Calculated properties

Calculations on an O atom (bonded to 1 In, 1 Ga and 2 Zn; to 1 Ga and 3 Zn without the defect; 2.18 Å from the defect) at an O vacancy (charge +2; the missing O was bonded to 2 In, 1 Ga and 1 Zn; nearest metals In at 2.3 Å, In at 2.3 Å, Zn at 2.5 Å, Ga at 2.9 Å and Ga at 3.2 Å) in InGaZnO4 (amorphous) with DFT (r2SCAN) (remark: such values missed their lab check; a learned potential made the glass) yield a quadrupole coupling C_Q of ¹⁷O of 2.69 MHz and a field-gradient asymmetry η of 0.39.